Simulation summary

At the HISS level, CoPdNi4 (space group P3m1) (-1.2% uniaxial strain along [11-20]) (remark: doubtful: the cell isn't fully relaxed) shows an atomic volume of 12.7 Å3/atom.
According to rigid-ion Morse (force field), Mg2SiGeO6 (space group #12) has a Hill-averaged shear modulus GH of 71.95 GPa, a Young's modulus (Voigt–Reuss–Hill average) of 193.1 GPa, a max. Γ phonon freq. (computed cell) of 877.2 cm^-1, a formation energy referenced to the Cmcm phases of MgSiO3 and MgGeO3 of 4.550 meV/atom, a Hill-averaged Poisson ratio of 0.342 and a longitudinal acoustic velocity (polycrystalline average) of 8.153 km/s.
At the DFT (LDA) level, KCa2Cd2As3 (space group #166) shows a calculated band gap of 0.00 eV.
According to PET-OMAD-S (machine-learned potential), RuRhPtAl3 (space group #38) has an atomic volume of 13.4 Å3/atom.
At the PBEsol+DMFT level, YTi2N3 (space group #164) shows a largest paramagnetic-state d-shell local moment at long times of 0.088 μB, a largest instantaneous d-electron local moment of 1.395 μB and a mass enhancement m*/m of 1.158.
At the HSEsol level, Y2TeH4 (space group #166) shows a calculated band gap of 1.66 eV.
According to PET-OMat-S (machine-learned potential), SnSi2 (space group #119) (+1% (001) biaxial strain) has an energy difference ΔE with respect to the unstrained lattice of 1.682 meV/atom and a mean in-plane stress (negative in compression) of 1.062 GPa.
According to DFT-PBEsol, Zr3N2 (space group R-3m) (-1.2% uniaxial strain along [1-100]) (remark: without LO-TO splitting) has a top zone-centre optical mode of 501 cm^-1.
According to BLYP, Ta3Mn (space group #123) has a calculated band gap of 0.00 eV.
At the PET-OMat-S (machine-learned potential) level, beta-disodium disulfide (+3% (0001) biaxial strain) shows an energy difference ΔE with respect to the unstrained lattice of 8.396 meV/atom and a mean in-plane stress (negative in compression) of 1.888 GPa.
According to B3LYP, CdTiTeO6 (space group #149) (remark: without LO-TO splitting) has a top zone-centre optical mode of 686 cm^-1.
At the DFT-PBEsol level, Na2Li2SnO4 (space group #12) shows an atomic volume of 11.9 Å3/atom.
At the vdW-DF-cx level, MgGaAlO4 (space group #160) shows an atomic volume of 10.4 Å3/atom.
At the DFT-r2SCAN level, auricupride (AuCu3) shows a cell parameter a of 3.735 angstrom, a ρ of 12.36 g cm⁻³ and an average nearest-neighbor distance ⟨dNN⟩ of 2.641 angstrom. Measurements on it find a = 3.749 Å (simple cubic, cP4).
At the DFT-HSE06 level, Sr2Li2HfSe5 (space group #12) shows a shortest Sr–neighbor distance in the first coordination shell of 3.071 angstrom and a longest Sr bond length in the first coordination shell of 3.347 angstrom.
At the DFT-PBEsol level, PtCo3Al4 (space group P4/mmm) shows a frequency of the lowest Γ-point optical mode (negative values denote imaginary frequencies) of 68.72 cm^-1.
At the MACE-MPA-0+D3(BJ) (machine-learned potential) level, In2BiPO8 (space group #71) shows a heat of formation of -1.57 eV atom⁻¹.
At the PET-MAD-S 1.6 (machine-learned potential) level, SrHgIn2Ge (space group #107) (-2.4% (110) biaxial strain, out-of-plane dimension fixed) shows a frequency of the lowest Γ-point optical mode (negative values denote imaginary frequencies) of 33.20 cm^-1.
At the r2SCAN+rVV10 level, W2RuCuAl8 (space group P312) shows a density of states N(E) averaged over approximately EF ± 0.4 eV of 0.573 states/eV per atom.
At the vdW-DF2 level, Ti2Ge (space group #140) shows an atomic volume of 17.2 Å3/atom.
At the DFT-HSE06 level, ScNaTe2 (space group #113) shows a heat of formation of -1.25 eV atom⁻¹.
According to DFT-PBEsol, Al3BN2As2 (space group #8) has a ΘD (elastic) of 545.6 K.
According to DFT-r2SCAN, Ba4As2HBr (space group #166) has a me* of 0.63 m_e.
According to PET-OMAD-S+D3(BJ) (machine-learned potential), GaAl2As3 (space group #156) has an atomic volume of 22.2 Å3/atom.